Computed values

| crystal | space group | system | method | remark | result |
|---|---|---|---|---|---|
| 3C-aluminum nitride | - | Ag_Al, 1 in 27 | vdW-DF-cx | doubtful: it includes the strain energy of another functional's geometry | substitution energy 7.55 eV |
| trigonal V₂WMoTe₈ | P3m1 | - | PBEsol+DMFT | - | largest lasting moment of a d shell in the paramagnet 0.783 μB; largest instantaneous moment of a d shell 2.007 μB |
| CrIr2Pd | R-3m | - | SevenNet-l3i5 (machine-learned potential) | - | formation energy -0.07 eV per atom |
| trigonal ordered Cd₀.₁₂₅Zn₀.₈₇₅O | P3m1 | Vac_O× (site 5 of 8), 64-atom cell, from the pure elements | MACE-MPA-0 (machine-learned potential) | - | formation energy 4.33 eV |